{"formula": "Al(hfac)I adsorbed on Al/Cu-terminated η2-CuAl(001) (axes b < c < a)", "case": "hfac: hexafluoroacetylacetonate", "xc": "rev-vdW-DF2", "largest O-C bond length inside the adsorbate [angstrom]": 1.46, "largest C-C bond length inside the adsorbate [angstrom]": 1.52, "largest C-F bond length inside the adsorbate [angstrom]": 1.39}